Calculated properties

| crystal | space group | case | theory | remark | result |
|---|---|---|---|---|---|
| WTiZr2S8 | C2/m | - | r²SCAN | - | density of states within about 0.4 eV of the Fermi level 0.376 states/eV per atom; highest zone-centre vibration of the computed cell 357.0 cm⁻¹ |
| SrCaSb₂O₄Cl₂ | Amm2 | - | GGA-PBEsol | - | formation energy -2.1 eV/atom |
| MgZrRu₄ | F4̄3m | - | r²SCAN | - | volume 16 Å³/atom |
| InBiO₂ | R3̄m | - | HSE | - | formation energy -1.2 eV/atom |
| Cs₃OI | Pm3̄m | - | r²SCAN | - | density 4.446 g/cm³; mean distance to the nearest neighbour 3.178 Å; lattice constant a 5.870 Å; mean distance from the Cs site to its 2 nearest neighbours 2.935 Å |
| Ba2SrCaO4 | P2/m | +1.8% shear strain between [100] and [010] | MS1 | - | energy relative to the unstrained cell 0.824 meV/atom; shear stress 0.790 GPa |
| GeSn5C2 | R3m | - | HSE | - | volume 22 Å³/atom |
| V₂MoIr | Fm3̄m | - | GGA-PBEsol | - | volume 14 Å³/atom |
| Sr2PbO4-type cadmium orthostannate | - | - | HSE | - | computed band gap 2.1 eV |
| MgTi2B6 | P6/mmm | on the lattice of MgSc2B6 | r²SCAN | - | mean distance to the nearest neighbour 2.018 Å; mean distance from the Ti site to its 12 nearest neighbours 2.512 Å |
| ordered Si₀.₅Ge₀.₅S₂ | I4₁/a | - | rVV10 | - | hole mass (harmonic mean over directions) 0.997 m_e; shear modulus (Hill average) 18.55 GPa; Young's modulus (Hill average) 47.41 GPa; highest zone-centre vibration of the computed cell 559.5 cm⁻¹; energy of mixing from GeS2 and SiS2 in the P42/nmc structure -4.322 meV/atom; Poisson's ratio (Hill average) 0.278 |
| In₅Ga₂P₅As₂ | R3m | at 1 GPa | GGA-PBEsol | - | computed smallest direct gap 0.165 eV |
| HgZn4SSe4 | R3m | - | optB88-vdW | - | volume 24 Å³/atom |
| Pt₃S₂Se₄ | P3m1 | - | rVV10 | - | volume 21 Å³/atom |
| BiSAt | P21/m | +4.5% uniaxial strain along [100], other dimensions held | PET-MAD-S 1.6+D3(BJ) (machine-learned potential) | without LO-TO splitting | highest zone-center phonon 248 cm-1 |
| InAl₃P₂SbAs | Cm | - | PET-OMAD-S (machine-learned potential) | - | longitudinal speed of sound in a polycrystal 5.274 km/s; transverse speed of sound in a polycrystal 2.874 km/s; elastic Debye temperature 330.0 K |